{"formula": "Ti₆Li₂O₁₃", "sg": "No. 12", "xc": "r2SCAN", "density [g/cm³]": 3.25, "energy above competing phases [meV/atom]": 27, "cohesive energy [eV/atom]": 6.42}